First-principles data

Within r2SCAN+rVV10, the (100) surface plane of Ge3La4 (space group I-43d) is found to have a surface energy per unit area of 1.2 J m-2.